Task: estimate the RPBE result for boron diffusion along the Σ5 (210)[001] symmetric tilt grain boundary in fcc copper (remark: the same calculation in r2SCAN missed its lab check).
Answer: sum of migration energy along [001] and any defect formation energy 0.83 eV

Task: estimate the PBE0-D3(BJ) result for the gas-phase reaction Ge(OMe)4 → GeH(OMe)3 + HCHO (remark: not checked against measurements).
Answer: single-step entropy of activation, ΔS‡, at 298 K and 1 bar -6 J/(mol K)

Q: What does GGA-PBEsol give for Ta diffusion along the (21-31) twin boundary in hcp Ru (remark: the same calculation in r2SCAN missed its lab check; may depend on the cell's width)?
A: The migration energy of the Ta interstitial or interstitialcy along [-12-1-3] is 1.96 eV and the migration barrier of the Ta interstitial or interstitialcy (in the plane, perpendicular to [-12-1-3]) is 1.96 eV.

Q: What does r²SCAN give for N on O's site next to a vacancy of La in hexagonal La2O3 (P-3m1) (charge +1, at a 4-fold site of O, C1 symmetry)?
A: The mean separation of the defect's nitrogen atom from 2 neighbouring oxygen atoms is 1.372 Å and the net μ_spin is 1 μB.

Q: What does RPBE//rev-vdW-DF2 give for the reaction CF3C(O)2CC(CF3)O* → CC(CF3)O* + CF3C(O)O* on Rh(100) (remark: not checked against measurements)?
A: The energy change of the surface reaction, each species adsorbed on its own is -1.36 eV.

Q: What does PBE0-D3(BJ)//ωB97X-D3(BJ) give for the HfI4···CH3CH2OH precursor complex on the gas-phase protolysis pathway to Hf(CH3CH2O)I3 + HI (spin singlet) (remark: not checked against measurements)?
A: The H(298 K) − ΣH(free reactants, 298 K) is -76.2 kJ/mol.

Q: What does r²SCAN give for an O atom (bonded to 3 In and 1 Zn; 3.36 Å from the defect) at interstitial H (charge +1; as a hydroxyl; nearest metals In at 2.5 Å, In at 2.6 Å, In at 2.7 Å, In at 2.8 Å and Zn at 2.9 Å) in amorphous indium-zinc oxide (5:1 In:Zn) (remark: not checked against measurements; a learned potential made the glass; without the cell's charged background, about 0.2 eV higher per unit of positive charge; with the core hole its sign may differ)?
A: The initial-state O 1s binding energy relative to the average for oxygen in the defect-free film is -0.27 eV and the ΔEB(O 1s, initial state) with respect to the same site in the defect-free cell is -0.09 eV.

Task: estimate the HSE06 ΔSCF on r2SCAN+rVV10 geometries result for a C atom (bonded to H, 2 C and Hf; one of 5 alike) of intact adsorbed HfCp(NMe2)3 on fluorinated monoclinic HfO2(001) surface with 7.6 bridging F atoms per nm² (surface coverage 0.95 nm⁻²) (remark: its lab check passed, but had no case like this; one of several forms of this termination; the surface is metastable, as it has a lower form).
Answer: BE(C 1s) relative to E_vac of the surface prior to adsorption (single-line experimental calibration) 290.19 eV

Q: What does PBEsol on rescaled r2SCAN geometries give for the V_C–F complex in VC (No. 225) (F coordinated by 6 V and 12 C) (remark: not checked against measurements; run without spin, though r2SCAN would give the crystal moments)?
A: The vacancy trapping energy of interstitial fluorine neglecting zero-point energy (positive when trapping is favorable) is 2.46 eV and the trapping energy of interstitial fluorine at the vacancy (positive if trapping is favourable, including r2SCAN zero-point energy) is 2.46 eV.

Task: estimate the rev-vdW-DF2 on r2SCAN+rVV10 geometries result for the reaction Si-O + CH3OH → Si-OCH3 + H-O of one molecule with one Si-O bond in OSG network (SiCOH) of composition Si30C10O55H30 with a third as many CH3 groups as silicon atoms (for one 1.63 Å Si–O bond chosen for its low-energy transition state, attacked Si coordinated by 4 O, leaving O by 2 Si, Si–O–Si angle 126°) (remark: not checked against measurements; the glass is a bond-switching model).
Answer: encounter complex energy relative to the infinitely separated molecule and glass -0.58 eV

Task: estimate the r2SCAN with HSE06 band edges result for a Ni interstitial defect in Al8SbAs7 (No. 216) (atomically ordered alloy) (remark: a lower state may be missing; less sure for a partly filled d or f shell).
Answer: (+1/0) charge transition level above the VBM 0.49 eV and (+1/0) charge transition level below the CBM 1.16 eV

Task: estimate the r2SCAN+rVV10 result for the reaction Si-O + NH3 → Si-NH2 + H-O of one molecule with one Si-O bond in low-density a-SiO2 (at one 1.63 Å bond picked for a low transition state and for a low product, with the attacked Si bonded to 4 O, and the leaving O to 2 Si at an angle of 160° to the bond, with the molecule beside it, before it reacts) (remark: the glass is a bond-switching model).
Answer: Si–O distance (attacked atom to leaving atom) 1.69 Å, distance between the attacked Si and the N of the molecule 2.00 Å, distance d(N–H) between the molecule's N and the H being transferred 1.02 Å and interatomic distance between the departing O and the migrating H 2.59 Å

Q: What does r²SCAN give for an O atom (bonded to 1 In and 2 Ga; 3.32 Å from the defect) at interstitial H (charge +1; as a hydroxyl; nearest metals Ga at 2.3 Å, Ga at 2.5 Å, Ga at 2.6 Å, In at 2.8 Å and In at 2.9 Å) in amorphous indium-gallium oxide (1:2 In:Ga) (remark: such values missed their lab check; a learned potential made the glass)?
A: The ¹⁷O quadrupole coupling C_Q (eQV_zz/h) is 5.94 MHz and the EFG asymmetry parameter η is 0.37.

Q: What does optB88-vdW//rev-vdW-DF2 give for the reaction Sc(acac)3* + H* → Sc(acac)2* + Hacac* on Al/Sc-terminated Al3Sc(111) precovered with 6.9 H per nm² (2.03 nm² cell, Hacac: acetylacetone (enol), acac: acetylacetonate) (remark: the same calculation in rev-vdW-DF2 missed its lab check on clean surfaces' barriers; the saddle has no imaginary mode on a rigid slab; the layer rearranges into a higher form than its reference, and a lower one may exist; the search may have missed a lower arrangement of the layer; the barrier may be too low, as DFT didn't follow the whole path; DFT didn't follow the whole path)?
A: The activation energy relative to the separately adsorbed reactants is 2.21 eV.

Q: What does transition-state theory on r2SCAN+rVV10 with PBEsol's prefactor give for a lone Nb adatom at a square-microfaceted A step on Pd(111) (remark: this method missed its lab check on barriers; the adatom is metastable, as it's lower once it enters or rearranges the surface; the slab's magnetism may be an artefact; the prefactor is assumed, and may be tenfold off; only a scale, as the barrier is under 3 kT)?
A: The terrace site-to-site jump frequency per path at 100 °C is 3.4e+11 s⁻¹, the terrace site-to-site jump frequency per path at 250 °C is 7e+11 s⁻¹ and the terrace site-to-site jump frequency per path at 400 °C is 1e+12 s⁻¹.

Task: estimate the r²SCAN result for a defect pair of an In-for-Sn substitution and a N-for-O substitution in tetragonal rutile SnO2 (charge +4, C1 symmetry, local vibrational mode: the 4th highest of 4, in a phonon gap) (remark: its lab check passed, but had no case like this; may lie within the host's longitudinal optical band).
Answer: change in harmonic vibrational frequency on ¹⁵N labelling of the ¹⁴N atom of the defect -2.9 cm⁻¹